| Compound | System | Functional | net spin moment [Bohr magnetons per atom] |
|---|---|---|---|
| TiCo3 | (111) film, about 8 Å thick, with Rh for the outermost Co | r2SCAN | 0.53 |